DD-RSH-CAM with spin-orbit coupling run on monoclinic C3La2N6 [C2/c, #15] finished: computed difference between the lowest direct and fundamental band gaps (E_dir − E_g) in DD-RSH-CAM = 0.37 eV
r²SCAN run on orthorhombic Fe2GdO6Y [Pmc21, #26] (remark: the magnetic order is undecided) finished: magnetic moment = 0.0 μB per atom
an optimally tuned hybrid (PBE-based) run on SrCd2Cl6 [P-31m] finished: optimally tuned short-range exact-exchange fraction = 45.1 %, Wannier function spread (tuning orbital) = 1.40 Å²
r²SCAN run on monoclinic sodium bromite(11-1) surface [P21/c, #14] finished: specific surface energy = 0.0 J m⁻²
r²SCAN run on Y7ZrSi8O28 [P1] finished: G = 64 GPa, modulus of elasticity = 169 GPa
r²SCAN run on orthorhombic BNi3O5(011) surface [Pbam, #55] finished: specific surface energy = 1.4 J m⁻²
r²SCAN run on monoclinic NiSr2 [C2/m, #12] finished: average energy of a set of vacancies = 1.35 eV
HSE06, as a correction to r2SCAN+rVV10 run on orthorhombic Sc2Se2Te(011) surface [Immm, #71] finished: HSE06 ionization potential of the most stable surface = 5.63 eV, HSE06 electron affinity = 4.56 eV
HSE run on tetragonal AlBCu2S4 [I-4, #82] finished: volume = 16 A^3/atom
r²SCAN run on Hf3ZrN2 [C2/m], (10-1) surface finished: specific surface energy = 1.8 J m⁻²
r2SCAN+D3 run on tetragonal Be2SeTe(110) surface [I-42d, #122] finished: semilocal IP = 5.72 eV, electron affinity (semilocal DFT) = 3.13 eV
r²SCAN run on Co5O8 [C2/m] (remark: the magnetic order is undecided) finished: magnetic moment = 0.0 μB per atom
r2SCANh run on Sr3Sc4O9 [R3] finished: computed minimum direct band gap = 4.92 eV, density = 4.47 g/cm³, E_hull (compound itself excluded from the hull) = 42 meV/atom
r²SCAN run on trigonal Cu3LaSe3 [P-31m, #162] finished: magnetic moment = 0.0 μB per atom
r2SCAN+rVV10, averaged at 300 K run on IrTaO4 [I41md] finished: avg. m_h* = 1.30 m0
r2SCAN+rVV10 run on monoclinic NpSe3(001) surface [P21/m, #11] finished: specific surface energy = 0.1 J m⁻²
G0W0@r2SCAN (with r2SCAN's spin-orbit coupling added) run on chalcopyrite zinc silicon arsenide finished: computed minimum direct gap minus fundamental gap from G0W0 with spin-orbit coupling = 0.00 eV
r2SCAN, averaged at 300 K, over all directions run on monoclinic KS4SiY [P21, #4] finished: avg. m_h* = 2.03 m0
r2SCAN+U run on triclinic CdCo3Ni8O32P8 [P1, #1] finished: formation energy per atom = -2.0 eV/atom
LDA run on SrLaNi8B2 [P6/mmm] finished: volume = 12 A^3/atom
r²SCAN run on tetragonal GeLaORh [P4/nmm, #129] finished: G = 45 GPa, modulus of elasticity = 117 GPa
r²SCAN run on La3Mg3Ru2 [C2/m] finished: density = 5.56 g/cm³, E_hull (compound itself excluded from the hull) = 45 meV/atom, cohesion energy = 3.89 eV/atom, D(E_F) = 0.82 per eV per atom
r²SCAN run on β-AlCaF6Na(02-21) surface (remark: perhaps lowered by a distortion) finished: specific surface energy = 0.7 J m⁻²
r²SCAN run on CaC2-type lanthanum dicarbide finished: formation energy per atom = -0.3 eV/atom [observed: formation enthalpy = -17 kcal/mol (298 K)]
r²SCAN run on ZnTiN2 [Pna21], neutral N vacancy, N-rich finished: ΔE_f = 3.6 eV
r²SCAN run on tetragonal Cu2SiTe4Zn(110) surface [I-4, #82] (remark: may be polar) finished: specific surface energy = 0.4 J m⁻²
r²SCAN run on rhombohedral PtRh36Sn23 [R3, #146] finished: volume = 18 A^3/atom
r²SCAN run on tetragonal C5TaZr4 [I4/mmm, #139] finished: formation energy per atom = -0.9 eV/atom
r2SCAN+rVV10 run on monoclinic Al2GaP3 [Cc, #9] finished: density = 2.95 g/cm³, E_hull (compound itself excluded from the hull) = 3 meV/atom, cohesion energy = 4.18 eV/atom
r²SCAN run on monoclinic Cs3F6La [C2/m, #12] finished: computed bandgap = 6.5 eV
r2SCAN+rVV10 run on orthorhombic Ga2Se2SrTe2 [Cccm, #66] finished: bulk modulus = 30 GPa
RPBE run on L12 TaIr3 [Pm-3m], (111) surface finished: E_ads(O) from RPBE = -0.38 eV, E_ads(N) from RPBE = -0.46 eV, nitrogen adsorption energy minus oxygen adsorption energy calculated with the RPBE functional = -0.086 eV